DFT results

- Mg$_{3}$Cd$_{2}$HgS$_{6}$ (#12): GGA-PBEsol mean separation ⟨d⟩ between mercury and its 2 closest neighbors 2.310 Å, mean separation ⟨d⟩ between cadmium and its 2 closest neighbors 2.307 Å